According to PW6B95-D3(BJ)//ωB97X-D3(BJ), the gas-phase insertion RhCl(PF3)2 + SiH2 → Rh(SiH2Cl)(PF3)2 (remark: the same calculation in ωB97M-V missed its lab check on transition metals' reaction enthalpies) has a reaction enthalpy at 298 K of -295.6 kJ/mol. According to ωB97M-V//PBE0-D3(BJ), the gas-phase reaction SnH3(iBu) → SnH2 + isobutane (remark: not checked against measurements) has a reaction enthalpy at 298 K of 53.6 kJ/mol, a Gibbs energy of reaction at 298 K and 1 bar of 12 kJ/mol, a Gibbs energy of reaction at 500 K and 1 bar of -17 kJ/mol and a Gibbs energy of reaction at 700 K and 1 bar of -45 kJ/mol. At the PBE0-D3(BJ) level, the gas-phase reaction Rh(OAc)3 + NH3 → Rh(NH2)(OAc)2 + AcOH (remark: not checked against measurements) shows a reaction enthalpy at 298 K of 95.9 kJ/mol and a reaction entropy at 298 K and 1 bar of 39 J/(mol K). At the r2SCAN-D4//PBE0-D3(BJ) level, the gas-phase reaction Hf(OtBu)4 + HF → HfF(OtBu)3 + tBuOH (remark: not checked against measurements) shows a reaction enthalpy at 298 K of -47.3 kJ/mol. According to ωB97M-V//PBE0-D3(BJ), the gas-phase reaction Be(OMe)2 → BeH(OMe) + HCHO (remark: not checked against measurements) has a reaction enthalpy at 298 K of 216.2 kJ/mol, a Gibbs energy of reaction at 298 K and 1 bar of 183 kJ/mol, a Gibbs energy of reaction at 500 K and 1 bar of 157 kJ/mol and a Gibbs energy of reaction at 700 K and 1 bar of 130 kJ/mol. According to ωB97M(2)//PBE0-D3(BJ), the gas-phase reaction SiCl3OC(CH3)(CHC(CH3)(O)) → CH3CCC(CH3)O + SiCl3OH (remark: not checked against measurements) has a reaction enthalpy at 298 K of 134.7 kJ/mol. At the CCSD(T)//ωB97X-D3(BJ) level, the gas-phase reaction MoCl5 + Si(NH2)4 → Mo(NH2)Cl4 + SiCl(NH2)3 (second reactant: a molecular model of an amino group; surface modeled: silicon nitride) (remark: not checked against measurements) shows a reaction enthalpy at 298 K of -64.5 kJ/mol. At the ωB97M-V//PBE0-D3(BJ) level, the gas-phase reaction Zn(OMe)2 → ZnH(OMe) + HCHO (remark: not checked against measurements) shows a reaction enthalpy at 298 K of 94.1 kJ/mol, a Gibbs energy of reaction at 298 K and 1 bar of 50 kJ/mol, a Gibbs energy of reaction at 500 K and 1 bar of 19 kJ/mol and a Gibbs energy of reaction at 700 K and 1 bar of -13 kJ/mol. According to ωB97M-V//PBE0-D3(BJ), the gas-phase reaction TaCl4(OEt) → TaCl4(OH) + C2H4 (remark: not checked against measurements) has a reaction enthalpy at 298 K of 82.3 kJ/mol, a Gibbs energy of reaction at 298 K and 1 bar of 36 kJ/mol, a Gibbs energy of reaction at 500 K and 1 bar of 3 kJ/mol and a Gibbs energy of reaction at 700 K and 1 bar of -32 kJ/mol. At the PBE0-D3(BJ)//ωB97X-D3(BJ) level, the gas-phase ligand exchange Ni(acac)2 + AlCl3 → Ni(acac)Cl + Al(acac)Cl2 (acac: acetylacetonate) (remark: not checked against measurements; a ground state's spin is unsure) shows a reaction enthalpy at 298 K of -108.9 kJ/mol. According to r2SCAN-D4//PBE0-D3(BJ), the gas-phase reaction AlHBr2 → AlBr2 + H (remark: not checked against measurements) has a reaction enthalpy at 298 K of 327.0 kJ/mol. According to ωB97M(2)//PBE0-D3(BJ), the gas-phase reaction Si(NHMe)4 → SiH(NHMe)3 + HN=CH2 (remark: not checked against measurements) has a reaction enthalpy at 298 K of 178.4 kJ/mol. At the r2SCAN-D4//ωB97X-D3(BJ) level, the homogeneous gas reaction BCl₃ + SiH₂ → BCl₂SiH₂Cl (bond insertion) shows a reaction enthalpy at 298 K of -245.4 kJ/mol. According to ωB97M(2)//PBE0-D3(BJ), the gas-phase reaction SnH3(NiPr2) → SnH2 + HNiPr2 (remark: not checked against measurements) has a reaction enthalpy at 298 K of 62.4 kJ/mol. According to PW6B95-D3(BJ)//ωB97X-D3(BJ), the gas-phase oxidative-addition pathway from RhCl(CO) + SiH₂Cl₂ to RhH(SiHCl₂)Cl(CO) (remark: the same calculation in ωB97M-V missed its lab check on transition metals' reaction enthalpies) has a reaction enthalpy at 298 K of -179.7 kJ/mol. According to CCSD(T)//PBE0-D3(BJ), the gas-phase reaction BHI2 → BHI + I (remark: not checked against measurements) has a reaction enthalpy at 298 K of 341.7 kJ/mol. According to ωB97M-V//PBE0-D3(BJ), the gas-phase reaction Te(NiPr2)2 → TeH(NiPr2) + iPrN=CMe2 (remark: not checked against measurements) has a reaction enthalpy at 298 K of 43.5 kJ/mol, a Gibbs energy of reaction at 298 K and 1 bar of -19 kJ/mol, a Gibbs energy of reaction at 500 K and 1 bar of -63 kJ/mol and a Gibbs energy of reaction at 700 K and 1 bar of -107 kJ/mol. According to ωB97M-V//PBE0-D3(BJ), the gas-phase reaction Hf(NEtMe)4 → Hf(NHMe)(NEtMe)3 + C2H4 (remark: not checked against measurements) has a reaction enthalpy at 298 K of 77.0 kJ/mol, a Gibbs energy of reaction at 298 K and 1 bar of 27 kJ/mol, a Gibbs energy of reaction at 500 K and 1 bar of -9 kJ/mol and a Gibbs energy of reaction at 700 K and 1 bar of -45 kJ/mol. At the CCSD(T)//PBE0-D3(BJ) level, the gas-phase reaction Sc(NEtMe)3 + H2O → Sc(NEtMe)2(OH) + HNEtMe (remark: not checked against measurements) shows a reaction enthalpy at 298 K of -63.2 kJ/mol. At the PBE0-D3(BJ) level, the gas-phase reaction Pt(CH3)2(CO)2 → Pt(CO)2 + C2H6 (remark: not checked against measurements) shows a reaction enthalpy at 298 K of -6.9 kJ/mol and a reaction entropy at 298 K and 1 bar of 131 J/(mol K). According to ωB97M(2)//PBE0-D3(BJ), the gas-phase reaction C2H6 → C2H4 + H2 (remark: not checked against measurements) has a reaction enthalpy at 298 K of 143.8 kJ/mol. At the RPBE//PBE0-D3(BJ) level, the gas-phase reaction SiF4 → SiF3 + F shows a reaction enthalpy at 298 K of 630.9 kJ/mol. At the ωB97M-V//PBE0-D3(BJ) in PySCF level, the gas-phase reaction AlH(CH3)Cl → Al(CH3) + HCl (remark: this method missed its lab check) shows a reaction enthalpy at 298 K of 268.6 kJ/mol. According to ωB97M-V//PBE0-D3(BJ), the gas-phase reaction SbBr3 + NH3 → SbBr2(NH2) + HBr (remark: not checked against measurements) has a reaction enthalpy at 298 K of 74.7 kJ/mol, a Gibbs energy of reaction at 298 K and 1 bar of 70 kJ/mol, a Gibbs energy of reaction at 500 K and 1 bar of 66 kJ/mol and a Gibbs energy of reaction at 700 K and 1 bar of 61 kJ/mol. At the CCSD(T)//ωB97X-D3(BJ) level, the gas-phase formation of WH(O)F₃ and BH₂F from WOF₄ and BH₃ via ligand exchange (remark: not checked against measurements) shows a reaction enthalpy at 298 K of -16.2 kJ/mol. According to ωB97M(2)//PBE0-D3(BJ), the gas-phase reaction Rh(iPr-amd)(chd) + H2 → RhH(chd) + HiPr-amd (chd: 1,3-cyclohexadiene, iPr-amd: N,N'-diisopropylacetamidinato) (remark: not checked against measurements) has a reaction enthalpy at 298 K of 170.9 kJ/mol. At the CCSD(T)//PBE0-D3(BJ) level, the gas-phase reaction PtMe2(cod) + NH3 → PtMe(NH2)(cod) + CH4 (cod: 1,5-cyclooctadiene) (remark: not checked against measurements) shows a reaction enthalpy at 298 K of -16.8 kJ/mol. According to r2SCAN-D4//ωB97X-D3(BJ), the gas-phase abstraction MoOCl3 + H → MoOCl2 + HCl (remark: the same calculation in ωB97M-V missed its lab check on transition metals' reaction enthalpies) has a reaction enthalpy at 298 K of -80.5 kJ/mol. According to ωB97M-V//ωB97X-D3(BJ), the gas-phase abstraction MoOCl4 + H → MoOCl3 + HCl (remark: this method missed its lab check on transition metals' reaction enthalpies) has a reaction enthalpy at 298 K of -252.5 kJ/mol, a Gibbs energy of reaction at 100 °C and 1 bar of -277.7 kJ/mol, a Gibbs energy of reaction at 200 °C and 1 bar of -283.8 kJ/mol, a Gibbs energy of reaction at 300 °C and 1 bar of -289.6 kJ/mol and a Gibbs energy of reaction at 400 °C and 1 bar of -295.1 kJ/mol. According to r2SCAN-D4//ωB97X-D3(BJ), the gas-phase formation of SiCl₃I and AlClI₂ from SiCl₄ and AlI₃ via ligand exchange (remark: not checked against measurements) has a reaction enthalpy at 298 K of 9.6 kJ/mol. According to CCSD(T)//PBE0-D3(BJ), the gas-phase reaction Se(NMe2)2 + H2O → Se(NMe2)(OH) + HNMe2 (remark: not checked against measurements) has a reaction enthalpy at 298 K of 32.4 kJ/mol. At the ωB97M-V//PBE0-D3(BJ) in PySCF level, the gas-phase reaction Ni(CO)4 → Ni(CO)3 + CO (remark: this method missed its lab check; unsure, as CCSD(T) disagrees) shows a reaction enthalpy at 298 K of 88.6 kJ/mol.